Computed values

## ordered MoS0.5Se1.5, two-dimensional structure, uniaxial strain of +4% parallel to the shortest primitive vector
PBE results
lowest optical phonon frequency at Γ (imaginary shown as negative): 112.2 cm⁻¹

## O6PbRu2Sr (I-42m, tetragonal)
SevenNet-l3i5 (machine-learned potential) results
lowest optical phonon frequency at Γ (imaginary shown as negative): -86.92 cm⁻¹

## As2PbSi (R3m, rhombohedral)
PET-MAD-S 1.6+D3(BJ) (machine-learned potential) results
lowest optical phonon frequency at Γ (imaginary shown as negative): 47.36 cm⁻¹

## Li4Nb3Ti (Im-3m, cubic), (111) in-plane biaxial strain of -2%
MACE-MPA-0 (machine-learned potential) results
lowest optical phonon frequency at Γ (imaginary shown as negative): 35.18 cm⁻¹

## Au2Na2SeTe (P4mm, tetragonal)
r2SCAN results
lowest optical phonon frequency at Γ (imaginary shown as negative): -77.39 cm⁻¹

## O6PbSnZr2 (R3m, rhombohedral)
SevenNet-0 (machine-learned potential) results
lowest optical phonon frequency at Γ (imaginary shown as negative): 39.59 cm⁻¹

## α-Ti (P63/mmc, hexagonal), (0001) in-plane biaxial strain of -1%
MACE-MPA-0 (machine-learned potential) results
lowest optical phonon frequency at Γ (imaginary shown as negative): 113.3 cm⁻¹

## CoCu3 (Pmmm, orthorhombic)
EAM (force field) results
lowest optical phonon frequency at Γ (imaginary shown as negative): 113.0 cm⁻¹

## Ge2Rh3Se2 (R-3m, rhombohedral)
r2SCAN results
lowest optical phonon frequency at Γ (imaginary shown as negative): -83.01 cm⁻¹

## Co3FeNi3Pt (P4mm, tetragonal)
PET-OMat-S (machine-learned potential) results
lowest optical phonon frequency at Γ (imaginary shown as negative): 116.5 cm⁻¹

## CdMgO3Zn (P21, monoclinic)
MACE-MPA-0+D3(BJ) (machine-learned potential) results
lowest optical phonon frequency at Γ (imaginary shown as negative): 51.16 cm⁻¹

## MgO5Zr2 (Cmcm, orthorhombic)
SevenNet-l3i5 (machine-learned potential) results
lowest optical phonon frequency at Γ (imaginary shown as negative): 78.52 cm⁻¹

## AgLiCl2 (R-3m)
MACE-MPA-0+D3(BJ) (machine-learned potential) results
lowest optical phonon frequency at Γ (imaginary shown as negative): 72.84 cm⁻¹

## H6Mg2Os (Fm-3m, cubic), (111) in-plane biaxial strain of +1%
SevenNet-0 (machine-learned potential) results
lowest optical phonon frequency at Γ (imaginary shown as negative): 119.6 cm⁻¹

## ordered Sn0.25Si0.75O2 (Fmm2, orthorhombic)
PBEsol results
lowest optical phonon frequency at Γ (imaginary shown as negative): -127.3 cm⁻¹

## B20 CoSi
GFN1-xTB (tight binding) results
lowest optical phonon frequency at Γ (imaginary shown as negative): 164.9 cm⁻¹